First-principles data

- CrTi2SiC4 in P3m1, trigonal: PET-OMat-S (machine-learned potential) GH 65.29 GPa, VRH Young's modulus 173.6 GPa, second-order elastic constant C11 291.2 GPa, second-order elastic constant C12 132.6 GPa, second-order elastic constant C13 124.1 GPa, second-order elastic constant C33 206.2 GPa
- CaIn2Se4 in P-42m, tetragonal: PET-OMat-S (machine-learned potential) (remark: without LO-TO splitting) maximum zone-center phonon frequency (no LO-TO splitting) 211 cm-1
- InSe in C2/m, monoclinic, biaxially strained by -1% in the (100) plane: optPBE-vdW conduction-band effective mass 0.21 m₀ [observed: unstrained InSe (phase not stated): electron mass 0.143 m_e]
- AlTaNi2 in P4/mmm, tetragonal: AM05 formation energy per atom -0.45 eV per atom
- Cs2KVBr6 in Fm-3m, cubic: DFT-r2SCAN density 3.838 g/cm^3, average distance from each atom to its closest neighbor 2.895 angstrom, a-axis lattice constant 11.31 angstrom, mean radius of the first coordination shell around the bromine site 2.546 angstrom
- C20H14N2O8 in P-1, triclinic: PBEsol+D3(BJ) calculated VBM–CBM gap 0.87 eV
- Sn4SSe3 in C2/m: DFT (LDA) V/N 25.6 Å3/atom
- SnGePb4 in P-3m1: DFT-r2SCAN V/N 37.3 Å3/atom
- BAl3P4 in Amm2: evGW@r²SCAN calculated VBM–CBM gap 1.85 eV
- C12H28NiP2Se4 in P21/c: DFT-r2SCAN calculated VBM–CBM gap 1.28 eV
- Zr6CuTe2 in P-62m: DFT-r2SCAN a-axis lattice constant 7.657 angstrom, c-axis lattice parameter 3.815 angstrom, density 7.424 g/cm^3, average distance from each atom to its closest neighbor 2.839 angstrom
- Cs2MgSi in Cmcm, orthorhombic: SOGGA S-wave velocity of the polycrystalline material 1.333 km/s, Debye characteristic temperature from elastic data 130.2 K
- BaHTeI in P63mc: DFT-PBEsol formation energy per atom -1.06 eV per atom
- Cd5Zn2Se3Te4 in Imm2, orthorhombic: PET-MAD-S 1.6 (machine-learned potential) lowest optical phonon frequency at Γ (imaginary shown as negative) -112.0 cm-1
- Nb5Mo in P4/mmm, tetragonal, shear strain of +5.4% between the [001] and [110] directions: OFR2 electronic density of states near the Fermi level (within about 0.2 eV) 1.165 states/eV per atom, E(ε) − E(0) 4.462 meV atom⁻¹, shearing stress 1.585 GPa
- BeCdSiO4 in I-4, tetragonal: evGW0@r²SCAN calculated VBM–CBM gap 5.78 eV
- BeCu2I4 in I-42m, tetragonal: DFT (LDA) conduction-band effective mass 0.24 m₀
- ordered Sn0.1Ge0.1Si0.8 in Imm2, orthorhombic: DFT-r2SCAN a-axis lattice constant 3.936 angstrom, cell length b 3.936 angstrom, c-axis lattice parameter 27.91 angstrom, density 3.195 g/cm^3, average distance from each atom to its closest neighbor 2.392 angstrom
- Au8Zn2Ga in C2/m, monoclinic: vdW-DF3-opt2 electronic density of states near the Fermi level (within about 0.4 eV) 0.284 states/eV per atom
- ordered Cs0.75Na0.25Te in Immm, orthorhombic, +1.6% [001] uniaxial strain: B1WC calculated Eg^dir 1.672 eV
- Sc3AlIn2F14 in Imm2, orthorhombic: PET-MAD-S 1.6 (machine-learned potential) lowest optical phonon frequency at Γ (imaginary shown as negative) -40.21 cm-1
- Rh2NiAl4 in R-3m, rhombohedral, biaxially strained by -4.5% in the (0001) plane: TM electronic density of states near the Fermi level (within about 0.2 eV) 0.264 states/eV per atom
- NiRu7 in P-6m2, hexagonal, biaxially strained by -1.5% in the (10-10) plane: DFT-r2SCAN calculated VBM–CBM gap 0.00 eV
- BaNiTe2O8 in R-3: DFT-HSE06 net magnetic moment μ 0.17 μ_B/atom